Calculated properties

## CdZn3Te4 (space group P-4m2)
DFT (PBEsol) results
remark: doubtful
average electronic part of the relative permittivity: 9.104
long-wavelength refractive index n_∞ averaged over polarisation directions: 3.017

## orthorhombic Ca3SSe2 (space group #71)
r2SCAN meta-GGA results
average electronic part of the relative permittivity: 4.920
long-wavelength refractive index n_∞ averaged over polarisation directions: 2.218